At the r2SCAN+rVV10 level, a short-circuited Rh(111)/Hf$_{0.5}$Zr$_{0.5}$O$_2$(111)/Rh(111) capacitor with the film in the ferroelectric Pca2_1 phase (single-domain ordered-alloy slab with 10 cation planes, face-centered cubic rhodium strained to match it, abrupt contacts, P = 0 for cubic fluorite, planes indexed in the direction of P) (remark: not checked against measurements) shows an out-of-plane polar cation-anion offset in cation plane 1 of 0.14 Å, an out-of-plane polar cation-anion offset in cation plane 2 of 0.18 Å, an out-of-plane polar cation-anion offset in cation plane 3 of 0.17 Å, an out-of-plane polar cation-anion offset in cation plane 4 of 0.17 Å, an out-of-plane polar cation-anion offset in cation plane 5 of 0.17 Å and an out-of-plane polar cation-anion offset in cation plane 6 of 0.17 Å.